Simulation summary

| Crystal | Space group | Theory | Result |
|---|---|---|---|
| K2CuSbSe4 | C222 | r²SCAN+rVV10 | density ρ 4.49 g cm⁻³; E_coh 3.14 eV atom⁻¹ |
| MgGd2Ge2H | P4/mbm | r²SCAN | net magnetization 0.00 μB per atom |
| Ruddlesden–Popper TiLaKO4 | - | r²SCAN | density ρ 4.85 g cm⁻³; E_coh 6.24 eV atom⁻¹ |
| ZrNbSi | Pnma | r²SCAN | net magnetization 0.00 μB per atom |